cubic Fe3CoRh4 (Im-3m, cubic)
functional: r²SCAN
bulk elastic modulus: 215 GPa

LaCoN (P42/mmc)
functional: r²SCAN
bulk elastic modulus: 130 GPa

tetragonal Pr7BiO8I8 (P4mm, tetragonal)
functional: r²SCAN
bulk elastic modulus: 24 GPa

CdIn35Bi35O (Pm)
functional: r2SCAN+rVV10
bulk elastic modulus: 34 GPa